DFT results

[transition-state theory on r2SCAN+rVV10] stepped Mo(110) surface with a single Pt adatom at a close-packed step (remark: this method missed its lab check on barriers; the slab's magnetism may be an artefact): per-path rate constant for adatom hopping on the terrace at 25 °C = 30 s⁻¹, per-path rate constant for adatom hopping on the terrace at 100 °C = 3900 s⁻¹, per-path rate constant for adatom hopping on the terrace at 250 °C = 1e+06 s⁻¹, per-path rate constant for adatom hopping on the terrace at 400 °C = 2.2e+07 s⁻¹
[transition-state theory on PBEsol] one Mo adatom at the A step of Rh(111), the step with a square microfacet (remark: the same calculation in r2SCAN+rVV10 missed its lab check on barriers; the adatom is metastable, as it's lower once it enters or rearranges the surface): per-path rate constant for adatom hopping on the terrace at 25 °C = 73000 s⁻¹, per-path rate constant for adatom hopping on the terrace at 100 °C = 2.6e+06 s⁻¹, per-path rate constant for adatom hopping on the terrace at 250 °C = 1.5e+08 s⁻¹, per-path rate constant for adatom hopping on the terrace at 400 °C = 1.4e+09 s⁻¹
[transition-state theory on RPBE with PBEsol's prefactor] a single Ru adatom at an A step (with a square microfacet), with Ag in every third site of its edge, of Ru(0001) (remark: the same calculation in r2SCAN+rVV10 missed its lab check on barriers; the adatom is metastable, as it's lower once it enters or rearranges the surface; the added element's arrangement is assumed): per-path rate constant for adatom hopping on the terrace at 25 °C = 0.00084 s⁻¹, per-path rate constant for adatom hopping on the terrace at 100 °C = 1.1 s⁻¹, per-path rate constant for adatom hopping on the terrace at 250 °C = 4300 s⁻¹, per-path rate constant for adatom hopping on the terrace at 400 °C = 410000 s⁻¹
[transition-state theory on r2SCAN+rVV10] one adsorbed Ir atom at a B-type step (triangular, {111}-like step face) on Ir(111) (remark: this method missed its lab check on barriers): per-path rate constant for adatom hopping on the terrace at 25 °C = 1.7e+06 s⁻¹, per-path rate constant for adatom hopping on the terrace at 100 °C = 2.9e+07 s⁻¹, per-path rate constant for adatom hopping on the terrace at 250 °C = 7.4e+08 s⁻¹, per-path rate constant for adatom hopping on the terrace at 400 °C = 4.5e+09 s⁻¹
[transition-state theory on RPBE] single Cu adatom at an A step (with a square microfacet) of fcc Co(111) (remark: the same calculation in r2SCAN+rVV10 missed its lab check on barriers; only a scale, as the barrier is under 3 kT): per-path rate constant for adatom hopping on the terrace at 25 °C = 1.1e+11 s⁻¹, per-path rate constant for adatom hopping on the terrace at 100 °C = 1.9e+11 s⁻¹, per-path rate constant for adatom hopping on the terrace at 250 °C = 3.5e+11 s⁻¹, per-path rate constant for adatom hopping on the terrace at 400 °C = 5e+11 s⁻¹
[transition-state theory on PBEsol with r2SCAN+rVV10's prefactor] Cu/Cu(111), single adatom at a B-type step with alternating Cu and Zn edge atoms (remark: the same calculation in r2SCAN+rVV10 missed its lab check on barriers; the added element's arrangement is assumed; only a scale, as the barrier is under 3 kT): per-path rate constant for adatom hopping on the terrace at 25 °C = 2.2e+11 s⁻¹, per-path rate constant for adatom hopping on the terrace at 100 °C = 3.4e+11 s⁻¹, per-path rate constant for adatom hopping on the terrace at 250 °C = 5.6e+11 s⁻¹, per-path rate constant for adatom hopping on the terrace at 400 °C = 7.5e+11 s⁻¹